DFT results

1. a free-standing (001) film of 6 cation layers cut from monoclinic (P21/c) HfO2, with 4 H2O taken up on each face per 26 Å² cell: r²SCAN+rVV10 (remark: not checked against measurements) d_1,2 (cation layers numbered from the surface, mean of both surfaces) 2.610 Å, d_2,3 (cation layers numbered from the surface, mean of both surfaces) 2.589 Å, d_3,4 (cation layers numbered from the surface, mean of both surfaces) 2.593 Å
2. slab model of the tetragonal ZrO2 (112) surface (P42/nmc, free-standing, 8 cation layers), indexed with a = 3.6 Å, b = 3.6 Å, c = 5.2 Å, coverage of 3 HF per 37 Å² on each surface: r²SCAN+rVV10 (remark: not checked against measurements; it may have no barrier to the lower form; only metastable) d_1,2 (cation layers numbered from the surface, mean of both surfaces) 1.727 Å, d_2,3 (cation layers numbered from the surface, mean of both surfaces) 1.926 Å, d_3,4 (cation layers numbered from the surface, mean of both surfaces) 1.784 Å, d_4,5 (cation layers numbered from the surface, mean of both surfaces) 1.863 Å